First-principles data

WMoS<sub>4</sub> in Pmma, temperature: 300
functional: r²SCAN+rVV10
LTC in the direction of easiest heat flow at 300 K from the phonon Boltzmann equation at the r2SCAN level: 101.74 W/m·K
Tr(κ<sub>L</sub>)/3 of the isotopically pure material at 300 K (BTE, r2SCAN functional): 67.35 W/m·K
4-phonon to total scattering rate ratio for heat-carrying modes (phonon BTE, r2SCAN, 300 K): 3.0 %
mean free path above which phonons carry half of the heat at 300 K (Boltzmann transport, r²SCAN): 190.3 nm
lattice contribution to the thermal conductivity along a at 300 K (Boltzmann transport, r2SCAN functional): 3.09 W/m·K
κ<sub>L</sub> along b at 300 K (r2SCAN, phonon BTE): 101.74 W/m·K

Cs<sub>2</sub>LiBiO<sub>3</sub> in P2<sub>1</sub>3, temperature: 300
functional: DFT-r2SCAN
LTC in the direction of easiest heat flow at 300 K from the phonon Boltzmann equation at the r2SCAN level: 0.81 W/m·K
Tr(κ<sub>L</sub>)/3 of the isotopically pure material at 300 K (BTE, r2SCAN functional): 0.81 W/m·K
4-phonon to total scattering rate ratio for heat-carrying modes (phonon BTE, r2SCAN, 300 K): 13.0 %
mean free path above which phonons carry half of the heat at 300 K (Boltzmann transport, r²SCAN): 24.3 nm
lattice contribution to the thermal conductivity along a at 300 K (Boltzmann transport, r2SCAN functional): 0.81 W/m·K
κ<sub>L</sub> along b at 300 K (r2SCAN, phonon BTE): 0.81 W/m·K

La<sub>2</sub>GaSbO<sub>7</sub> in Imma, temperature: 300
functional: DFT-r2SCAN
LTC in the direction of easiest heat flow at 300 K from the phonon Boltzmann equation at the r2SCAN level: 3.79 W/m·K
Tr(κ<sub>L</sub>)/3 of the isotopically pure material at 300 K (BTE, r2SCAN functional): 3.32 W/m·K
4-phonon to total scattering rate ratio for heat-carrying modes (phonon BTE, r2SCAN, 300 K): 10.0 %
mean free path above which phonons carry half of the heat at 300 K (Boltzmann transport, r²SCAN): 20.5 nm
lattice contribution to the thermal conductivity along a at 300 K (Boltzmann transport, r2SCAN functional): 3.79 W/m·K
κ<sub>L</sub> along b at 300 K (r2SCAN, phonon BTE): 3.15 W/m·K

Cs4BaSr3Sb3AsO12 in R3, temperature: 300
functional: DFT-r2SCAN
LTC in the direction of easiest heat flow at 300 K from the phonon Boltzmann equation at the r2SCAN level: 0.39 W/m·K
Tr(κ<sub>L</sub>)/3 of the isotopically pure material at 300 K (BTE, r2SCAN functional): 0.38 W/m·K
4-phonon to total scattering rate ratio for heat-carrying modes (phonon BTE, r2SCAN, 300 K): 17.4 %
mean free path above which phonons carry half of the heat at 300 K (Boltzmann transport, r²SCAN): 8.2 nm
lattice contribution to the thermal conductivity along a at 300 K (Boltzmann transport, r2SCAN functional): 0.39 W/m·K
κ<sub>L</sub> along b at 300 K (r2SCAN, phonon BTE): 0.39 W/m·K

Pt<sub>2</sub>SnSiSe<sub>2</sub> in R3, temperature: 300
functional: r²SCAN+rVV10
LTC in the direction of easiest heat flow at 300 K from the phonon Boltzmann equation at the r2SCAN level: 11.61 W/m·K
Tr(κ<sub>L</sub>)/3 of the isotopically pure material at 300 K (BTE, r2SCAN functional): 11.53 W/m·K
4-phonon to total scattering rate ratio for heat-carrying modes (phonon BTE, r2SCAN, 300 K): 2.0 %
mean free path above which phonons carry half of the heat at 300 K (Boltzmann transport, r²SCAN): 148.2 nm
lattice contribution to the thermal conductivity along a at 300 K (Boltzmann transport, r2SCAN functional): 11.61 W/m·K
κ<sub>L</sub> along b at 300 K (r2SCAN, phonon BTE): 11.61 W/m·K

zircon-type YAsO4 in I41/amd, temperature: 300
functional: DFT-r2SCAN
LTC in the direction of easiest heat flow at 300 K from the phonon Boltzmann equation at the r2SCAN level: 18.03 W/m·K
Tr(κ<sub>L</sub>)/3 of the isotopically pure material at 300 K (BTE, r2SCAN functional): 13.47 W/m·K
4-phonon to total scattering rate ratio for heat-carrying modes (phonon BTE, r2SCAN, 300 K): 5.3 %
mean free path above which phonons carry half of the heat at 300 K (Boltzmann transport, r²SCAN): 36.0 nm
lattice contribution to the thermal conductivity along a at 300 K (Boltzmann transport, r2SCAN functional): 11.16 W/m·K
κ<sub>L</sub> along b at 300 K (r2SCAN, phonon BTE): 11.16 W/m·K

InSnSbO6 in P42nm, temperature: 300
functional: DFT-r2SCAN
LTC in the direction of easiest heat flow at 300 K from the phonon Boltzmann equation at the r2SCAN level: 32.56 W/m·K
Tr(κ<sub>L</sub>)/3 of the isotopically pure material at 300 K (BTE, r2SCAN functional): 28.51 W/m·K
4-phonon to total scattering rate ratio for heat-carrying modes (phonon BTE, r2SCAN, 300 K): 4.0 %
mean free path above which phonons carry half of the heat at 300 K (Boltzmann transport, r²SCAN): 78.5 nm
lattice contribution to the thermal conductivity along a at 300 K (Boltzmann transport, r2SCAN functional): 25.74 W/m·K
κ<sub>L</sub> along b at 300 K (r2SCAN, phonon BTE): 25.74 W/m·K

Ag2ZnO2 in C2/c
functional: DFT-r2SCAN
LTC in the direction of easiest heat flow at 300 K from the phonon Boltzmann equation at the r2SCAN level: 4.81 W/m·K

GaSi<sub>2</sub>PO<sub>2</sub>N<sub>4</sub> in I-42d
functional: DFT-r2SCAN
LTC in the direction of easiest heat flow at 300 K from the phonon Boltzmann equation at the r2SCAN level: 47.73 W/m·K

GaAl<sub>4</sub>N<sub>5</sub> in R3m, temperature: 300, grain: 20
functional: DFT-r2SCAN
LTC in the direction of easiest heat flow at 300 K from the phonon Boltzmann equation at the r2SCAN level: 190.89 W/m·K
Tr(κ<sub>L</sub>)/3 of the isotopically pure material at 300 K (BTE, r2SCAN functional): 153.28 W/m·K
4-phonon to total scattering rate ratio for heat-carrying modes (phonon BTE, r2SCAN, 300 K): 2.0 %
mean free path above which phonons carry half of the heat at 300 K (Boltzmann transport, r²SCAN): 193.1 nm
lattice contribution to the thermal conductivity along a at 300 K (Boltzmann transport, r2SCAN functional): 190.89 W/m·K
κ<sub>L</sub> along b at 300 K (r2SCAN, phonon BTE): 190.89 W/m·K

antiperovskite Sr<sub>3</sub>GeO in Pnma
functional: r²SCAN+rVV10
LTC in the direction of easiest heat flow at 300 K from the phonon Boltzmann equation at the r2SCAN level: 2.08 W/m·K

SnGe<sub>4</sub>Si<sub>5</sub> in I-4, temperature: 300
functional: DFT-r2SCAN
LTC in the direction of easiest heat flow at 300 K from the phonon Boltzmann equation at the r2SCAN level: 33.12 W/m·K
Tr(κ<sub>L</sub>)/3 of the isotopically pure material at 300 K (BTE, r2SCAN functional): 36.03 W/m·K
4-phonon to total scattering rate ratio for heat-carrying modes (phonon BTE, r2SCAN, 300 K): 6.0 %
mean free path above which phonons carry half of the heat at 300 K (Boltzmann transport, r²SCAN): 844.4 nm
lattice contribution to the thermal conductivity along a at 300 K (Boltzmann transport, r2SCAN functional): 33.12 W/m·K
κ<sub>L</sub> along b at 300 K (r2SCAN, phonon BTE): 33.12 W/m·K

Ag<sub>3</sub>Au<sub>3</sub>Ta<sub>2</sub>Te<sub>8</sub> in R3m, temperature: 300
functional: r²SCAN+rVV10
LTC in the direction of easiest heat flow at 300 K from the phonon Boltzmann equation at the r2SCAN level: 1.48 W/m·K
Tr(κ<sub>L</sub>)/3 of the isotopically pure material at 300 K (BTE, r2SCAN functional): 1.48 W/m·K
4-phonon to total scattering rate ratio for heat-carrying modes (phonon BTE, r2SCAN, 300 K): 26.0 %
mean free path above which phonons carry half of the heat at 300 K (Boltzmann transport, r²SCAN): 62.3 nm
lattice contribution to the thermal conductivity along a at 300 K (Boltzmann transport, r2SCAN functional): 1.47 W/m·K
κ<sub>L</sub> along b at 300 K (r2SCAN, phonon BTE): 1.47 W/m·K

YScB2N4 in R-3m, temperature: 300
functional: DFT-r2SCAN
LTC in the direction of easiest heat flow at 300 K from the phonon Boltzmann equation at the r2SCAN level: 25.44 W/m·K
Tr(κ<sub>L</sub>)/3 of the isotopically pure material at 300 K (BTE, r2SCAN functional): 22.05 W/m·K
4-phonon to total scattering rate ratio for heat-carrying modes (phonon BTE, r2SCAN, 300 K): 10.3 %
mean free path above which phonons carry half of the heat at 300 K (Boltzmann transport, r²SCAN): 66.6 nm
lattice contribution to the thermal conductivity along a at 300 K (Boltzmann transport, r2SCAN functional): 20.26 W/m·K
κ<sub>L</sub> along b at 300 K (r2SCAN, phonon BTE): 20.26 W/m·K

Mg<sub>4</sub>TeSe<sub>3</sub> in R3m
functional: r²SCAN+rVV10
LTC in the direction of easiest heat flow at 300 K from the phonon Boltzmann equation at the r2SCAN level: 13.35 W/m·K

ScSbO<sub>4</sub> in P2/c, temperature: 300
functional: DFT-r2SCAN
LTC in the direction of easiest heat flow at 300 K from the phonon Boltzmann equation at the r2SCAN level: 18.06 W/m·K
Tr(κ<sub>L</sub>)/3 of the isotopically pure material at 300 K (BTE, r2SCAN functional): 15.93 W/m·K
4-phonon to total scattering rate ratio for heat-carrying modes (phonon BTE, r2SCAN, 300 K): 2.3 %
mean free path above which phonons carry half of the heat at 300 K (Boltzmann transport, r²SCAN): 58.7 nm
lattice contribution to the thermal conductivity along a at 300 K (Boltzmann transport, r2SCAN functional): 14.98 W/m·K
κ<sub>L</sub> along b at 300 K (r2SCAN, phonon BTE): 14.57 W/m·K

NbOF<sub>3</sub> (niobium oxytrifluoride) in P2<sub>1</sub>2<sub>1</sub>2<sub>1</sub>
functional: DFT-r2SCAN
LTC in the direction of easiest heat flow at 300 K from the phonon Boltzmann equation at the r2SCAN level: 2.75 W/m·K

YTa<sub>3</sub>S<sub>6</sub> in P6<sub>3</sub>22, temperature: 300
functional: r²SCAN+rVV10
LTC in the direction of easiest heat flow at 300 K from the phonon Boltzmann equation at the r2SCAN level: 18.78 W/m·K
Tr(κ<sub>L</sub>)/3 of the isotopically pure material at 300 K (BTE, r2SCAN functional): 14.87 W/m·K
4-phonon to total scattering rate ratio for heat-carrying modes (phonon BTE, r2SCAN, 300 K): 4.2 %
mean free path above which phonons carry half of the heat at 300 K (Boltzmann transport, r²SCAN): 106.2 nm
lattice contribution to the thermal conductivity along a at 300 K (Boltzmann transport, r2SCAN functional): 18.78 W/m·K
κ<sub>L</sub> along b at 300 K (r2SCAN, phonon BTE): 18.78 W/m·K

Cs<sub>2</sub>Pb<sub>2</sub>O<sub>3</sub> in I2<sub>1</sub>3, temperature: 300
functional: DFT-r2SCAN
LTC in the direction of easiest heat flow at 300 K from the phonon Boltzmann equation at the r2SCAN level: 0.79 W/m·K
Tr(κ<sub>L</sub>)/3 of the isotopically pure material at 300 K (BTE, r2SCAN functional): 0.80 W/m·K
4-phonon to total scattering rate ratio for heat-carrying modes (phonon BTE, r2SCAN, 300 K): 16.6 %
mean free path above which phonons carry half of the heat at 300 K (Boltzmann transport, r²SCAN): 20.0 nm
lattice contribution to the thermal conductivity along a at 300 K (Boltzmann transport, r2SCAN functional): 0.79 W/m·K
κ<sub>L</sub> along b at 300 K (r2SCAN, phonon BTE): 0.79 W/m·K

CaPb<sub>4</sub>Se<sub>5</sub> in I4/m, temperature: 300
functional: r²SCAN+rVV10
LTC in the direction of easiest heat flow at 300 K from the phonon Boltzmann equation at the r2SCAN level: 1.60 W/m·K
Tr(κ<sub>L</sub>)/3 of the isotopically pure material at 300 K (BTE, r2SCAN functional): 1.49 W/m·K
4-phonon to total scattering rate ratio for heat-carrying modes (phonon BTE, r2SCAN, 300 K): 10.5 %
mean free path above which phonons carry half of the heat at 300 K (Boltzmann transport, r²SCAN): 26.6 nm
lattice contribution to the thermal conductivity along a at 300 K (Boltzmann transport, r2SCAN functional): 1.44 W/m·K
κ<sub>L</sub> along b at 300 K (r2SCAN, phonon BTE): 1.44 W/m·K

Tl3AsO4 in P63, temperature: 300
functional: DFT-r2SCAN
LTC in the direction of easiest heat flow at 300 K from the phonon Boltzmann equation at the r2SCAN level: 0.97 W/m·K
Tr(κ<sub>L</sub>)/3 of the isotopically pure material at 300 K (BTE, r2SCAN functional): 0.62 W/m·K
4-phonon to total scattering rate ratio for heat-carrying modes (phonon BTE, r2SCAN, 300 K): 29.8 %
mean free path above which phonons carry half of the heat at 300 K (Boltzmann transport, r²SCAN): 12.8 nm
lattice contribution to the thermal conductivity along a at 300 K (Boltzmann transport, r2SCAN functional): 0.45 W/m·K
κ<sub>L</sub> along b at 300 K (r2SCAN, phonon BTE): 0.45 W/m·K

HfPdGe in F-43m, temperature: 300
functional: DFT-r2SCAN
LTC in the direction of easiest heat flow at 300 K from the phonon Boltzmann equation at the r2SCAN level: 18.76 W/m·K
Tr(κ<sub>L</sub>)/3 of the isotopically pure material at 300 K (BTE, r2SCAN functional): 19.20 W/m·K
4-phonon to total scattering rate ratio for heat-carrying modes (phonon BTE, r2SCAN, 300 K): 3.0 %
mean free path above which phonons carry half of the heat at 300 K (Boltzmann transport, r²SCAN): 143.2 nm
lattice contribution to the thermal conductivity along a at 300 K (Boltzmann transport, r2SCAN functional): 18.76 W/m·K
κ<sub>L</sub> along b at 300 K (r2SCAN, phonon BTE): 18.76 W/m·K

4H-aluminum nitride in P6<sub>3</sub>mc
functional: DFT-r2SCAN
LTC in the direction of easiest heat flow at 300 K from the phonon Boltzmann equation at the r2SCAN level: 259.65 W/m·K

YMo(BO3)2 in R-3, temperature: 300
functional: DFT-r2SCAN
remark: without scattering by spins
LTC in the direction of easiest heat flow at 300 K from the phonon Boltzmann equation at the r2SCAN level: 12.28 W/m·K
Tr(κ<sub>L</sub>)/3 of the isotopically pure material at 300 K (BTE, r2SCAN functional): 11.96 W/m·K
lattice contribution to the thermal conductivity along a at 300 K (Boltzmann transport, r2SCAN functional): 12.28 W/m·K
κ<sub>L</sub> along b at 300 K (r2SCAN, phonon BTE): 12.28 W/m·K
phonon thermal conductivity along the c axis at 300 K from r2SCAN Boltzmann transport calculations: 10.68 W/m·K